With MACE-MPA-0 (machine-learned potential), we obtain for Co2NiCu [Imm2] a lowest optical phonon at the zone centre (negative if imaginary) of 131.2 cm⁻¹.